First-principles data

Crystal	Case	Method	Remark	Molecular adsorption energy (negative if bound) [eV]
model SiOCH: methylated a-SiO₂, 2.8 Si-CH₃ nm⁻², 1.4 OH nm⁻²	(dimethylamino)trimethylsilane adsorbed, surface cell area 1.45 nm²	optB88-vdW//r2SCAN+rVV10	not checked against measurements; one patch of a glass that a learned potential made; the slab may have a lower form	-0.98